Simulation summary

We ran r2SCAN meta-GGA on Na interstitial in a-Y2O3 (total charge +1, sample mean over the set of cells) (remark: a learned potential made the glass) and found that its Q_Bader(Na) at the initial minimum of the migration path is 0.85 e, its total spin moment at the initial state (IS) of the hop is 0 μ_B, its distance between Na and the closest neighboring atom in the initial configuration for migration is 2.17 Å and its lattice strain energy of the amorphous network before the migration jump is 0.15 eV.